{"formula": "HCOOH* → COOH* + H* on Ru(101̄5) with 1.2 2,3-dimethylbutadiene molecules per nm² preadsorbed", "case": "1.69 nm² cell, dmbd: 2,3-dimethylbutadiene", "xc": "rev-vdW-DF2", "remark": "not checked against measurements; an adsorbed state may be short-lived", "reaction energy E_rxn, non-interacting separate adsorbates [eV]": -0.61}